carborundum (SiC) in F-43m, slip by 1/6[11-2] on the (111) plane, glide set, 2% biaxial compressive strain in the slip plane | r2SCAN (remark: not checked against measurements) | unstable stacking-fault energy, relaxed only along the normal 3378 mJ/m² | normalized displacement at the GSFE curve maximum, with atoms relaxed only normal to the fault plane 0.5 | τ_max (relaxed only along the normal) 62.25 GPa | GSFE at full slip (normal relaxation only) -5.0 mJ/m²
gallium(III) arsenide (GaAs) in P6_3mc, slip along [0001] on the (10-10) plane, cut between adjacent atomic planes with a spacing of 2.31 Å | PBEsol on r2SCAN geometries (remark: not checked against measurements; the true top may lie between two points) | unstable stacking-fault energy, relaxed only along the normal 1298 mJ/m²